At the r²SCAN level, Y3Cu3Zn8 (space group Immm, #71) shows a closest Cu–Zn contact distance of 2.44 angstrom, a shortest Zn–Zn distance of 2.50 angstrom and a closest Y–Zn contact distance of 2.97 angstrom.